Task: estimate the r2SCAN+rVV10 result for the etch step (*Si)2SiCl2 + F2(g) → (*Si)SiCl2F + *SiF (F2 breaking the Si-Si back bond; once the site has reacted with 1 Cl2) on Si(111), with one Cl on each top Si atom (1.15 nm² cell) (remark: an adsorbed atom starts beneath the surface; includes the strain of a crowded layer).
Answer: ZPE correction to the adsorption energy before reaction 0.01 eV